HfAgCuIn in F-43m by OFR2 → cell volume per atom 17.2 Å³ per atom
Al4ZnGa in P4/mmm by HSE06 → cell volume per atom 16.3 Å³ per atom